Computed values

According to HSE06, Bi2O3 (space group P-421c) has a theoretical band gap of 2.68 eV. In the lab, it shows a band gap of 2.58 eV (β, tetragonal). According to HSE06, Mg4Hg2Te5S (space group P1) has a theoretical band gap of 1.90 eV. At the r2SCAN+SOC level, SnCaSe2 (space group C2/m) (remark: doubtful: the gap is so narrow that the bands may be crossed or inverted) shows a theoretical band gap of 0.12 eV. At the HSE06 level, Rb2SCl4IBr (space group I4) (in the unit cell of K2SCl4IBr) shows a theoretical band gap of 1.99 eV. According to LAK, Nb2Ni (space group I4/mcm) (+1.6% biaxial strain in the (100) plane) has a theoretical band gap of 0.00 eV. According to vdW-DF, Cd2RuZr3 (space group P4/mmm) (in the unit cell of Ti3RuCd2) has a theoretical band gap of 0.00 eV. According to HSE06, BaPd2Ag4 (space group I4/mmm) has a theoretical band gap of 0.00 eV. At the HSE06 level, VK3Se4 (space group I-43m) shows a theoretical band gap of 2.02 eV. At the HSE12s level, As2Se3 (space group P-3m1) shows a theoretical band gap of 0.96 eV. In the lab, As2Se3 (amorphous) shows an optical gap of 1.77 eV. According to PBEsol+D3, NaSe (space group P63/mmc) (in the unit cell of NaS) has a theoretical band gap of 0.00 eV. According to HSEsol, Pt2Sn2S7Te (space group Cm) (applied [001]–[010] shear of +3.6%) has a theoretical band gap of 1.06 eV. At the PBEsol level, Cr7Ge (space group Pm-3) (+1% biaxial strain in the (001) plane) shows a theoretical band gap of 0.00 eV. According to HISS, Al2Ga3In2P7 (space group R3m) (in the unit cell of In2Ga3Al2As7) has a theoretical band gap of 1.67 eV. At the r2SCAN level, AlCdAsSe (space group R3m) (-3% biaxial (0001) strain at constant perpendicular cell length) shows a theoretical band gap of 1.75 eV. At the r2SCAN level, TiPt6Pd (space group P4/mmm) (at 10 GPa) shows a theoretical band gap of 0.00 eV. According to SCAN, Au3Rb2CsSb2 (space group R-3m) (in the unit cell of CsRb2Au3As2) has a theoretical band gap of 1.14 eV.